{"formula": "Zn2Au4Sc3", "sg": "C2/m, monoclinic", "xc": "r2SCAN", "imaginary dielectric function ε_2 (interband only) at 0.5 eV": 77, "imaginary dielectric function ε_2 (interband only) at 0.75 eV": 52, "imaginary dielectric function ε_2 (interband only) at 1 eV": 33, "imaginary dielectric function ε_2 (interband only) at 1.25 eV": 23, "imaginary dielectric function ε_2 (interband only) at 1.5 eV": 21, "imaginary dielectric function ε_2 (interband only) at 2 eV": 16}
{"formula": "PtPd3B", "sg": "Imma, orthorhombic", "xc": "r2SCAN", "imaginary dielectric function ε_2 (interband only) at 3 eV": 9.6, "imaginary dielectric function ε_2 (interband only) at 5 eV": 6.3}